Calculated properties

According to SOGGA, BeHg3Te3S (R3m) has a harmonic average of the effective mass of holes over crystal directions of 0.115 m_0, a max. Γ phonon freq. (computed cell) of 537.6 1/cm and a mixing energy relative to BeHg3Te4 and BeHg3S4 in the P-43m structure of 20.49 meV atom⁻¹.

At the r2SCAN meta-GGA level, BeZnGeTe4 (I-4) shows a harmonic average of the effective mass of holes over crystal directions of 0.229 m_0.

According to rVV10, monoclinic VNb3O10 (#6) (remark: doubtful) has a harmonic average of the effective mass of holes over crystal directions of 2.350 m_0.

At the DFT (PBEsol) level, Cd4As3P5 (P2) (remark: doubtful) shows a harmonic average of the effective mass of holes over crystal directions of 0.195 m_0.

According to r2SCAN meta-GGA, trigonal SnNaAs (#156) has a harmonic average of the effective mass of holes over crystal directions of 0.408 m_0.

At the r2SCAN meta-GGA level, Cd2AsAt (I-42d) shows a harmonic average of the effective mass of holes over crystal directions of 0.165 m_0 and a max. Γ phonon freq. (computed cell) of 244.9 1/cm.

At the DFT (PBEsol) level, rhombohedral MgKN3O6 (#146) (remark: doubtful) shows a harmonic average of the effective mass of holes over crystal directions of 4.257 m_0.

At the r2SCAN+D3(BJ) level, triclinic Al4GaP4N (#1) shows a harmonic average of the effective mass of holes over crystal directions of 0.461 m_0.

At the AM05 level, monoclinic ordered CaZr0.5Ti0.5O3 (#12) (remark: doubtful) shows a harmonic average of the effective mass of holes over crystal directions of 2.137 m_0.

At the AK13 level, rhombohedral Pt2NaSe3 (#166) shows a harmonic average of the effective mass of holes over crystal directions of 0.908 m_0.

According to r2SCAN meta-GGA, AuAsO4 (I-4) (remark: doubtful) has a harmonic average of the effective mass of holes over crystal directions of 3.621 m_0.

According to PBEsol+D3, cubic AuCaBaSb (#216) has a harmonic average of the effective mass of holes over crystal directions of 0.244 m_0.

According to DFT (PBEsol), cubic SnBa6S8 (#225) has a harmonic average of the effective mass of holes over crystal directions of 0.778 m_0, a G_Hill of 22.72 GPa, a VRH-averaged elastic modulus E of 57.99 GPa, an elastic modulus C11 of 90.11 GPa and an elastic modulus C12 of 19.78 GPa.

At the DFT (PBEsol) level, tetragonal ordered In0.5Ga0.125Al0.375As (#119) shows a harmonic average of the effective mass of holes over crystal directions of 0.075 m_0, a G_Hill of 32.46 GPa, a VRH-averaged elastic modulus E of 83.15 GPa, an elastic modulus C11 of 113.5 GPa and an elastic modulus C12 of 28.16 GPa.

According to TASK, tetragonal Ti2BiLiO6 (#99) has a harmonic average of the effective mass of holes over crystal directions of 0.617 m_0.

At the HSE06+D3(BJ) level, monoclinic ordered SbScSe0.5S1.5Te (#8) shows a harmonic average of the effective mass of holes over crystal directions of 0.382 m_0 and a mixing energy relative to SbScSe2Te and SbScS2Te in the Cm structure of 19.47 meV atom⁻¹.

According to DFT (PBEsol), tetragonal ScRbO2 (#129) has a harmonic average of the effective mass of holes over crystal directions of 1.767 m_0, a G_Hill of 28.31 GPa, a VRH-averaged elastic modulus E of 74.01 GPa, an elastic modulus C11 of 107.5 GPa and an elastic modulus C12 of 69.80 GPa.

At the PBEsol+SOC level, LiZrPdGa (F-43m) shows a harmonic average of the effective mass of holes over crystal directions of 0.739 m_0.

According to SOGGA, rhombohedral PbRaSe2 (#166) has a harmonic average of the effective mass of holes over crystal directions of 0.501 m_0, a G_Hill of 22.14 GPa, a VRH-averaged elastic modulus E of 57.18 GPa, an elastic modulus C11 of 72.40 GPa and an elastic modulus C12 of 24.14 GPa.

According to r2SCAN meta-GGA, rhombohedral YMg2SbO6 (#148) has a harmonic average of the effective mass of holes over crystal directions of 2.022 m_0.

At the r2SCAN meta-GGA level, monoclinic ordered Rb0.5Na0.5InBr2 (#10) (remark: doubtful) shows a harmonic average of the effective mass of holes over crystal directions of 1.395 m_0.

At the r2SCAN meta-GGA level, tetragonal CaLiP (#129) (remark: doubtful) shows a harmonic average of the effective mass of holes over crystal directions of 0.435 m_0.

At the DFT-LDA level, orthorhombic CsCN (#59) shows a harmonic average of the effective mass of holes over crystal directions of 1.713 m_0.

According to HLE17, monoclinic Mg2SrCs2S4 (#12) (remark: doubtful) has a harmonic average of the effective mass of holes over crystal directions of 1.934 m_0.